Simulation summary

Calculations on AlN in the NaCl (B1) structure containing 8.33% calcium and 8.33% titanium on the metal sites (fully relaxed Al40Ca4Ti4N48 supercell, one special quasi-random structure) with r2SCAN+rVV10 yield a unit-cell volume per cation site of 17.67 Å³.
Calculations on one niobium atom on an unsupported 1T-phase PtSe2 monolayer with one selenium vacancy on the upper side (at its adsorption site for approach from above, sheet supercell of 47 atoms) with r2SCAN+rVV10 yield a highest occupied level relative to vacuum on the atom side of -5.36 eV and a LUMO energy relative to the vacuum level on the atom's side of -4.27 eV.
With binary-encounter-Bethe (BEB) theory on Hartree-Fock orbitals with an ωB97M-V threshold, we obtain for gaseous MoCl5(NMe3) (name: pentachloro(trimethylamine)molybdenum) (remark: not checked against measurements; its ionization threshold is unsure; Hartree-Fock's electronic state may differ from DFT's) a Maxwellian electron-impact ionization rate coefficient at Te = 2 eV of 6.6e-16 m³/s, a Maxwellian electron-impact ionization rate coefficient at Te = 3 eV of 5.4e-15 m³/s, a Maxwellian electron-impact ionization rate coefficient at Te = 5 eV of 3.7e-14 m³/s and a Maxwellian electron-impact ionization rate coefficient at Te = 10 eV of 2e-13 m³/s.
Calculations on an H atom (of a hydroxyl; nearest O at 0.994 and 1.71 Å; its O has Zn at 2.09 Å (which has 5 O), In at 2.18 Å (6 O), In at 2.34 Å (6 O)) at interstitial H (charge +1; as a hydroxyl; nearest metals Zn at 2.3 Å, In at 2.6 Å, In at 2.6 Å, Zn at 2.6 Å and In at 3.0 Å) in amorphous In-Ga-Zn oxide (In:Ga:Zn = 4:2:3) with HSE06 on r2SCAN geometries (remark: such values missed their lab check, which had only other elements; a learned potential made the glass; the structure isn't a minimum in HSE06; includes a lasting rearrangement of the glass) yield a ²H C_Q of 0.208 MHz and a ηQ of 0.06.
Calculations on an O atom (neighbours Ga at 1.90 Å (which has 4 O), Ga at 1.95 Å (4 O), Ga at 1.98 Å (4 O); 2.73 Å from the defect) at an O vacancy holding one H (charge -1; as H on metal; the missing O was bonded to 1 Ga and 3 Zn; nearest metals Zn at 2.0 Å, Ga at 2.2 Å, Zn at 2.5 Å, Zn at 2.5 Å and Zn at 2.7 Å) in amorphous InGaZnO4 of low density (5.53 g/cm³) with r2SCAN (remark: such values missed their lab check; a learned potential made the glass; it may ionize in a larger cell; metals trap two of the electrons, and in HSE06 such forms are almost never as stable as charge +1) yield a ¹⁷O NMR quadrupolar coupling parameter C_Q of 5.74 MHz and a ηQ of 0.67.
With ωB97M-V//r2SCAN+rVV10 with a CCSD(T) cluster correction, we obtain for the reaction O-AlEt2* + H2O → O-AlEt(OH)* + C2H6 (co-reactant's ligand exchange; following O-H* + AlEt3 → O-AlEt2* + C2H6; the grafted Al is bonded to one O and one OH of the surface) on α-cristobalite SiO2(101) with 4.9 single silanols per nm² (1.63 nm² cell) (remark: not checked against measurements) a ΔE_ads before reaction (negative if bound) of -0.95 eV, an overall reaction energy, from separated reactants to separated products of -1.02 eV, a reaction energy from separated reactants to adsorbed products, before desorption of -1.32 eV and an E_des of the gaseous product of 0.30 eV.
Calculations on one Sb adatom on unsupported graphene with a four-atom hole (a C and its three first neighbours) whose 6 dangling bonds are each passivated by one H with RPBE on r2SCAN+rVV10 geometries (remark: the same calculation in r2SCAN+rVV10 missed its lab check) yield an E_sheet + E_free atom − E_sheet+atom at the most stable site of 0.47 eV, a penetration transition-state energy vs. free atom of 0.95 eV, an energy of the lowest-energy site referenced to the adatom on the pristine sheet of -0.55 eV and an energy difference between the penetration transition state and an adatom on the pristine sheet, positive if the transition state is higher of 0.87 eV.
With r2SCAN, we obtain for Cu self-diffusion along the Σ3 (112)[1-10] symmetric tilt grain boundary in fcc Cu (remark: this method missed its lab check) an Em of the Cu vacancy along [1-10] of 0.37 eV, an Em of the Cu vacancy along [11-1] of 0.67 eV, a diffusion barrier of the Cu self-interstitial along [1-10] of 0.39 eV and a diffusion barrier of the Cu self-interstitial along [11-1] of 0.39 eV.